Calculated properties

ordered RuGe₀.₂₅Si₀.₇₅ (space group R3, No. 146), Co incorporated on the Ru sublattice (CoRu) (next to 1 Ge, 6 Ru and 6 Si), substitution level 1/16
functional: PET-OMat-S+D3(BJ) (machine-learned potential)
substitution energy: 0.21 eV